DFT results

According to RPBE on r2SCAN geometries, vacancy-mediated W diffusion in hexagonal titanium carbosilicide in P6_3/mmc (on Si's site, paired with a vacancy of Si) (remark: the same calculation in r2SCAN missed its lab check) has an extrinsic diffusion activation energy (fixed vacancy concentration) of 1.08 eV.
At the B2GP-PLYP-D3(BJ)//ωB97X-D3(BJ) level, gaseous TaFCl (name: chlorofluorotantalum) (remark: the doublet is spin-contaminated, so the true gap may differ much; a ground state's spin is unsure) shows a change in electronic energy from quartet to doublet of 0.15 eV.
At the HSE06//r2SCAN+rVV10 level, OH-terminated a-Al2O3 (rearranged) after substitution of F for 0.9 OH per nm² (1.11 nm² cell) (remark: one patch of a glass that a learned potential made) shows a HOMO level of the slab's upper half relative to vacuum of -6.89 eV and an E_LUMO − E_vac for the upper half of the slab of -1.60 eV.
According to binary-encounter-Bethe (BEB) theory on Hartree-Fock orbitals with an ωB97M-V threshold, gaseous Te(vinyl)2 (name: divinyltellurium) (remark: not checked against measurements) has a Maxwell-averaged electron ionisation rate coefficient ⟨σv⟩ at T_e = 2 eV of 1e-15 m³/s, a Maxwell-averaged electron ionisation rate coefficient ⟨σv⟩ at T_e = 3 eV of 5.8e-15 m³/s, a Maxwell-averaged electron ionisation rate coefficient ⟨σv⟩ at T_e = 5 eV of 2.9e-14 m³/s and a Maxwell-averaged electron ionisation rate coefficient ⟨σv⟩ at T_e = 10 eV of 1.2e-13 m³/s.
According to r2SCAN on r2SCAN+rVV10 geometries, a surface Rh atom (bonded to 9 Rh, and to N and Si of the adsorbate; 0.1 Å above the adsorbate-free surface's top heavy atom) beside reacted SiH2(NMe2)2 (split into C4H12N2Si (on Rh) and 2 × H (on Rh)) on bare Rh(111) slab (coverage 1.01 per nm²) (remark: other products may be lower) has a net Bader charge of the rhodium atom in the ground state of 0.07 e and a Bader charge on core-ionised Rh, counting the hole's positive charge of -0.04 e.
According to optB88-vdW//rev-vdW-DF2, the surface reaction CH2NH2_ads → CH2_ads + NH2_ads at the Al/Sc-terminated (111) surface of Al3Sc (remark: the same calculation in rev-vdW-DF2 missed its lab check) has an energy barrier for the surface reaction from the adsorbed initial state of 1.11 eV.
At the PBEsol level, a Pt(111)/a-Al2O3/Pt(111) stack (remark: one small model of the interface) shows an areal Bader electron transfer to the metal gate (positive = gate gains electrons) of 1.02 per nm².
According to r2SCAN+rVV10, a free-standing (011) film of 8 cation layers cut from polar orthorhombic (Pca21) ZrO2 (polar axis c, 1×2 cell, with 3 × (OH⁻ added on the positive face and H⁺ added on the negative face) per 76 Å² cell) (remark: not checked against measurements) has a relative energy of the parent bulk polymorph, referenced to bulk monoclinic P21/c of 34.8 meV per cation.
According to binary-encounter-Bethe (BEB) theory on Hartree-Fock orbitals with an ωB97M-V threshold, gaseous TaF5(NMe3) (name: pentafluoro(trimethylamine)tantalum) (remark: not checked against measurements; Hartree-Fock's electronic state may differ from DFT's) has a total ionisation cross section σ_ion for 100 eV electrons of 16.8 Å², a total ionisation cross section σ_ion for 200 eV electrons of 14.9 Å², a total ionisation cross section σ_ion for 500 eV electrons of 9.54 Å² and a total ionisation cross section σ_ion for 1000 eV electrons of 6.00 Å².
According to HSE06 on r2SCAN+rVV10 geometries, polar o-Hf0.5Zr0.5O2 with 6.25% of the cations replaced by Sb and 1.56% of the O sites left vacant as compensation (stress-free, one quasi-random Hf15Zr15Sb2O63 cell, uniform polarization reversal through the tetragonal structure) (remark: the tetragonal structure is distorted) has a computed band-gap energy (at the transition state) of 3.65 eV.
At the r2SCAN level, an O atom (bonded to 1 In, 1 Ga and 1 Zn; 3.57 Å from the defect) at interstitial H (charge +1; as a hydroxyl; nearest metals Ga at 2.4 Å, In at 2.7 Å, Ga at 2.8 Å, In at 2.8 Å and In at 2.8 Å) in amorphous oxide with a metal composition of In:Ga:Zn = 4:2:3 (remark: not checked against measurements; a learned potential made the glass; without the cell's charged background, about 0.2 eV higher per unit of positive charge; with the core hole its sign may differ) shows an initial-state O 1s core-level binding energy shift relative to the O average in the defect-free film of -0.18 eV and an O 1s binding energy shift in the initial-state approximation, relative to the same atom without the defect of 0.18 eV.
At the rev-vdW-DF2 level, dissociation of adsorbed SiH3Br into SiH2Br* and H* on Si-terminated t-MoSi2(112) (tetragonal) shows a transition-state Si–H bond length for the bond being broken of 1.74 Å, an imaginary frequency of the transition state (magnitude, rigid slab) of 66 cm⁻¹, a q_ads(TS), net Bader charge of -0.36 e and a ZPE(TS) − ZPE(reactant state) of -0.05 eV.
At the RPBE on rescaled rev-vdW-DF2 geometries level, one Mo-for-Si substitution 3.0 Å deep in NiSi2(111) with Si termination (Mo relaxes off the site) (remark: the same calculation in rev-vdW-DF2 missed its lab check on pure metals) shows a formation energy of substitutional Mo on the Si site (referenced to the elemental solids) of 0.77 eV and an impurity segregation energy, E(this site) − E(same site type 4.6 Å deep) of 0.10 eV.
According to LAK ΔSCF on r2SCAN geometries, an O atom (neighbours In at 2.16 Å (which has 5 O), In at 2.16 Å (5 O), In at 2.23 Å (5 O), In at 2.28 Å (5 O); 2.29 Å from the defect) at an O vacancy (charge +2; the missing O was bonded to 4 In; nearest metals In at 2.2 Å, In at 2.4 Å, In at 2.4 Å, In at 2.7 Å and In at 4.0 Å) in In2O3 with an amorphous structure (remark: not checked against measurements; a learned potential made the glass; without the cell's charged background, about 0.2 eV higher per unit of positive charge) has a XPS chemical shift ΔE_b of the O 1s level relative to its mean in the defect-free film of 0.65 eV.
According to RPBE on r2SCAN+rVV10 geometries, a P4mm PbTiO3(001) slab between two SrO-terminated SrRuO3(001) electrodes held at the same potential (17 cation planes thick, ending in TiO2, cubic perovskite SrRuO3 strained to fit the film, abrupt single-domain model, with Sn in place of all the outermost cations at its top interface, polarized away from the top interface) (remark: the same calculation in HSE06 missed its lab check; sensitive to spin; carriers spilled into the film in r2SCAN+rVV10, so barriers and fields reflect a pinned band edge, not the interface) has a conduction-band offset from the electrode Fermi level (P away from the interface) of 1.05 eV, an electron barrier height for polarization directed toward the interface of -0.24 eV, a φ_Bp at the interface where P points from the electrode into the film of 0.64 eV and a hole barrier Φ_h at the interface with positive bound polarization charge of 1.93 eV.
At the rev-vdW-DF2//r2SCAN+rVV10 level, the reaction NH2(surface) + HCl(g) → Cl(surface) + NH3(g) on restructured amorphous Si3N4 surface bearing NH2 and NH following exchange of 3.4 NH2 per nm² for chlorine (1.16 nm² cell) (remark: not checked against measurements; a rebuilt layer, which a real surface needn't reach; its edge-sharing tetrahedra may be unusually reactive; one patch of a glass that a learned potential made) shows a ΔE_r averaged over coverage from 0 to this value of -0.38 eV and a mean differential reaction energy over the coverage step from 2.6 per nm² to this coverage of -0.25 eV.